First-principles data

compound; case; method; remark; energy of the transition state less that on the clean surface, both relative to the gas [eV]
the reaction AlCl3* → AlCl2* + Cl* on Al/Sc-terminated Al3Sc(111) precovered with 5.2 I per nm²; 1.16 nm² cell; rev-vdW-DF2; "this method missed its lab check on clean surfaces' barriers; the saddle has no imaginary mode on a rigid slab; the layer rearranges into a higher form than its reference, and a lower one may exist; it binds differently on the clean surface"; 1.08
Si3H8* → SiH3SiHSiH3* + H* on Si-terminated C54-TiSi2(111) with 8.8 Br/nm² preadsorbed; surface cell area 1.36 nm²; rev-vdW-DF2; "this method missed its lab check on clean surfaces' barriers; the layer has a lower arrangement that the search missed; the surface itself rearranges; counts from the reactant's rearranged layer; the top may be too high, as its layer is in a higher form than the reactant's; the search may have missed a lower arrangement of the layer; may include a further rebuilding of the surface; the layer is metastable; it binds differently on the clean surface; the clean surface's value is doubtful"; 2.40
HCHO* → CH2* + O* on Ir(111) with 2.5 Me-amd per nm²; 1.61 nm² cell, Me-amd: N,N'-dimethylacetamidinate; r2SCAN+rVV10//rev-vdW-DF2; "the same calculation in rev-vdW-DF2 missed its lab check on clean surfaces' barriers; the clean surface's value is doubtful; the clean surface's cell may differ in width"; 0.11
the reaction WOCl4* → WCl4* + O* on Si-terminated tetragonal WSi2(112) precovered with 14.5 Si per nm²; 1.24 nm² cell; rev-vdW-DF2; "this method missed its lab check on clean surfaces' barriers; the barrier may be too high, as the path starts above the reactants' lowest state; the saddle has no imaginary mode on a rigid slab; the search may have missed a lower arrangement of the layer; the clean surface was searched harder than the layer; further bonds break past the saddle"; -0.10
Si3H8* → SiH3SiH2* + SiH3* on Cl-precovered, Si-terminated CoSi2(111) (9.0 Cl/nm²); surface cell area 1.12 nm²; RPBE//rev-vdW-DF2; "the surface itself rearranges; may include a further rebuilding of the surface; only an estimate, as no saddle converged; it binds differently on the clean surface; the top lies below the separated reactants or products"; 1.80
reaction HCOOH* → CHOH* + O* on Rh(111) precovered with 1.3 hfac per nm²; 1.57 nm² cell, hfac: hexafluoroacetylacetonate; rev-vdW-DF2; "this method missed its lab check on clean surfaces' barriers; the barrier may be too high, as the path starts above the reactants' lowest state; the clean surface's value is doubtful; the clean surface's cell may differ in width"; -0.14
the reaction Si2Cl6* → SiCl2SiCl3* + Cl* on Si-terminated Mo3Si(110) precovered with 3.0 CO per nm²; 1.35 nm² cell; r2SCAN+rVV10//rev-vdW-DF2; "the same calculation in rev-vdW-DF2 missed its lab check on clean surfaces' barriers; DFT didn't follow the whole path; it binds differently on the clean surface; the clean surface's value is doubtful"; 0.03
HCHO* → CH2* + O* on Ru(0001) with 3.1 Me-amd per nm²; 1.59 nm² cell, Me-amd: N,N'-dimethylacetamidinate; rev-vdW-DF2; "this method missed its lab check on clean surfaces' barriers; the clean surface's cell may differ in width"; 0.25
surface reaction TaCl5_ad → TaCl4_ad + Cl_ad on Al-terminated Al3Ta(110) in the presence of 17.2 coadsorbed H per nm²; surface cell area 1.4 nm²; r2SCAN+rVV10//rev-vdW-DF2; "the same calculation in rev-vdW-DF2 missed its lab check on clean surfaces' barriers; the surface itself rearranges; the search may have missed a lower arrangement of the layer; may include a further rebuilding of the surface; it binds differently on the clean surface"; 0.50
surface reaction HCOOH_ads → HCOO_ads + H_ads on Mo(321) with 1.2 × 10¹⁴ cm⁻² of preadsorbed C6H6; surface cell area 1.67 nm²; r2SCAN+rVV10//rev-vdW-DF2; "the same calculation in rev-vdW-DF2 missed its lab check on clean surfaces' barriers; the clean surface's cell may differ in width"; -0.15
the reaction Si3H8* → SiH3SiH2* + SiH3* on Si-terminated NbSi2(10-12) precovered with 9.1 Cl per nm²; 1.53 nm² cell; optB88-vdW//rev-vdW-DF2; "the same calculation in rev-vdW-DF2 missed its lab check on clean surfaces' barriers; the layer has a lower arrangement that the search missed; the surface itself rearranges; the layer rearranges into a higher form than its reference, and a lower one may exist; the search may have missed a lower arrangement of the layer; may include a further rebuilding of the surface; getting through the layer probably has a higher barrier; only an estimate, as no saddle converged; it binds differently on the clean surface; the clean surface's value is doubtful"; 2.37
SiHCl3* → SiCl3* + H* step on PtSi(011) with Si termination, axes b < a < c, and 6.3 Cl per nm² preadsorbed; surface cell area 1.58 nm²; optB88-vdW//rev-vdW-DF2; "the same calculation in rev-vdW-DF2 missed its lab check on clean surfaces' barriers; the surface itself rearranges; the clean surface was searched harder than the layer"; 1.11
reaction Ni(CH2CHCH2)(Cp)* → Ni(Cp)* + CH2CHCH2* on Ni/Si-terminated NiSi(111) precovered with 5.2 Cl per nm²; surface cell area 1.16 nm²; RPBE//rev-vdW-DF2; "the layer rearranges into a higher form than its reference, and a lower one may exist; the search may have missed a lower arrangement of the layer; it binds differently on the clean surface"; 2.43
decomposition of AlH(CH3)2* to Al(CH3)2* + H* over Al/Ir-terminated IrAl(110) in the presence of coadsorbed CH3 (7.8 nm⁻²); surface cell area 1.02 nm²; optB88-vdW//rev-vdW-DF2; "the same calculation in rev-vdW-DF2 missed its lab check on clean surfaces' barriers; the surface itself rearranges; the layer rearranges into a higher form than its reference, and a lower one may exist; the clean surface was searched harder than the layer; it binds differently on the clean surface; the clean surface's value is doubtful"; 2.92
elementary step Si3H8* → SiH3SiHSiH3* + H* on δ-phase Ni2Si(100) in the b < a < c axis setting (Ni termination) with Si pre-adsorbed at 13.4 per nm²; surface cell area 1.05 nm²; optB88-vdW//rev-vdW-DF2; "the same calculation in rev-vdW-DF2 missed its lab check on clean surfaces' barriers; it binds differently on the clean surface"; 2.60
the reaction Ir(PF3)* → Ir* + PF3* on Si-terminated IrSi(011) (axes b < a < c) precovered with 16.5 Si per nm²; 1.57 nm² cell; r2SCAN+rVV10//rev-vdW-DF2; "the same calculation in rev-vdW-DF2 missed its lab check on clean surfaces' barriers; the surface itself rearranges; only an estimate, as no saddle converged; it binds differently on the clean surface"; -1.72